Simulation summary

We ran transition-state theory on HSE06-D3(BJ)//r²SCAN+rVV10 on the reaction O-[C3H9Si]* + MoF6 → O-MoF5* + [C3H9Si]F at a full inhibitor layer of (dimethylamino)trimethylsilane (bound by SiMe3(NMe2) + H* → SiC3H9* + C2H7N; 2.8 per nm²), less one molecule per cell, on a-SiO2 slab with 4.1 surface OH per nm² (1.45 nm² cell, gas at 10 Pa) (remark: not checked against measurements; an unconfirmed saddle; one patch of a glass that a learned potential made; the slab has a lower form; with estimated vibrations) and found that its log10 of the surface reaction rate constant relative to the adsorbed state, k in s⁻¹, T = 400 °C is -2.5.
When the reaction RuO4 → RuO3* + O* at a full inhibitor layer of butanethiol (bound by BuSH → C4H9S* + ½ H2; 5.7 per nm²) on clean (0001) surface of ruthenium (1.57 nm² cell, gas at 10 Pa) is calculated with transition-state theory on optB88-vdW//r²SCAN+rVV10 (remark: not checked against measurements; each molecule is taken to wait as the bound ion; from a constrained structure, not a true saddle; the adsorbed precursor is ionized, so this holds only at about one per cell; the inhibitors move aside, over an unknown barrier; the rate leaves out the wait in a deeper state, so may be far too fast; the top may be a constrained point on the way into the layer; with estimated vibrations), the log10 of the surface reaction rate constant relative to the adsorbed state, k in s⁻¹, T = 250 °C is -1.3.
When the reaction Hf(NEtMe)4 → Hf(NEtMe)3* + NEtMe* (Hf(NEtMe)4 = tetrakis(ethylmethylamido)hafnium) at a full inhibitor layer of ethanol (bound by EtOH → C2H5O* + ½ H2; 6.7 per nm²) on clean (110) surface of tungsten (1.48 nm² cell, gas at 10 Pa) is calculated with transition-state theory on optB88-vdW//r²SCAN+rVV10 (remark: not checked against measurements; from a constrained structure, not a true saddle; the inhibitors move aside, over an unknown barrier; with estimated vibrations), the log10 of the surface reaction rate constant relative to the adsorbed state, k in s⁻¹, T = 250 °C is -45.4.
We ran transition-state theory on optB88-vdW//r²SCAN+rVV10 on the reaction RuCpEt(CO)2 → RuC9H10O2* (in which the surface's Si-N bond parts; RuCpEt(CO)2 = dicarbonyl(cyclopentadienyl)(ethyl)ruthenium) at a full inhibitor layer of acetylacetone (enol) (bound by Hacac + NH2* → C5H7O2* + NH3; 3.4 per nm²) on amorphous Si3N4 surface with 4.3 NH2 nm⁻² and 4.3 NH nm⁻² (1.16 nm² cell, gas at 10 Pa) (remark: not checked against measurements; from a constrained structure, not a true saddle; its edge-sharing tetrahedra may be unusually reactive; one patch of a glass that a learned potential made; the slab has a lower form; with estimated vibrations) and found that its log10 of the surface reaction rate constant relative to the adsorbed state, k in s⁻¹, T = 250 °C is -40.2.
When the reaction SiMe3(NMe2) → SiMe3* + NMe2* (SiMe3(NMe2) = (dimethylamino)trimethylsilane) on amorphous Al2O3 surface with 7.2 F atoms per nm² (1.11 nm² cell, gas at 10 Pa) is calculated with transition-state theory on HSE06-D3(BJ)//r²SCAN+rVV10 (remark: r2SCAN+rVV10 missed its lab check on sticking probabilities; one patch of a glass that a learned potential made; the slab has a lower form; with estimated vibrations), the log10 of the surface reaction rate constant relative to the adsorbed state, k in s⁻¹, T = 250 °C is -7.4.
When the reaction O-H* + HfCp(NMe2)3 → O-Hf(C5H5)(NMe2)2* + HNMe2 (HfCp(NMe2)3 = (cyclopentadienyl)tris(dimethylamido)hafnium) at a full inhibitor layer of pyrrole (bound by pyrrole + OH* → C4H4N* + H2O; 3.3 per nm²), less one molecule per cell, on a-HfO2 slab with 6.7 surface OH per nm² (1.19 nm² cell, gas at 10 Pa) is calculated with transition-state theory on rev-vdW-DF2//r²SCAN+rVV10 (remark: not checked against measurements; an unconfirmed saddle; one patch of a glass that a learned potential made; with estimated vibrations), the log10 of the surface reaction rate constant relative to the adsorbed state, k in s⁻¹, T = 250 °C is -4.7.
We ran transition-state theory on optB88-vdW//r²SCAN+rVV10 on the reaction Ru(EtCp)2 → Ru(EtCp)* + EtCp* (Ru(EtCp)2 = bis(ethylcyclopentadienyl)ruthenium) at a full inhibitor layer of 1-octanethiol (bound by OctSH → C8H17S* + ½ H2; 6.1 per nm²) on clean (111) surface of copper (1.48 nm² cell, gas at 10 Pa) (remark: not checked against measurements; from a constrained structure, not a true saddle; the inhibitors move aside, over an unknown barrier; with estimated vibrations) and found that its log10 of the surface reaction rate constant relative to the adsorbed state, k in s⁻¹, T = 250 °C is -110.1.
We ran transition-state theory on optB88-vdW//r²SCAN+rVV10 on the reaction Ru(tmm)(CO)3 → Ru(tmm)(CO)2* + CO* (Ru(tmm)(CO)3 = tricarbonyl(trimethylenemethane)ruthenium) at a full inhibitor layer of butyltrihydroxysilane (bound by Si(nBu)(OH)3 → SiC4H11O3* + ½ H2; 5.6 per nm²), less one molecule per cell, on clean TiN(100) surface (1.78 nm² cell, gas at 10 Pa) (remark: not checked against measurements; from a constrained structure, not a true saddle; with estimated vibrations) and found that its log10 of the surface reaction rate constant relative to the adsorbed state, k in s⁻¹, T = 250 °C is -57.7.